Computed values

monoclinic YInAl6N8 [Pm], V_Al[0] (site 2 of 6), 32-atom cell, chemical potentials of the pure elements by optB86b-vdW (remark: doubtful: it includes the strain energy of another functional's geometry) => formation energy E_f 8.50 eV
tetragonal Al3PAs2 [I-4m2], P_i[0], 30-atom cell, chemical potentials of the pure elements by r2SCAN => formation energy E_f 3.56 eV
orthorhombic ordered In0.25Ga0.75As0.75Sb0.25 [Amm2], V_Ga[0] (next to 2 As and 2 Sb), 32-atom cell, chemical potentials of the pure elements by LDA (remark: doubtful: it includes the strain energy of another functional's geometry) => formation energy E_f 2.64 eV
monoclinic Na2Li2HfO4 [C2/m], V_O[0] (4-fold site), 27-atom cell, chemical potentials of the pure elements by HSE06 (remark: doubtful: it includes the strain energy of another functional's geometry) => formation energy E_f 6.48 eV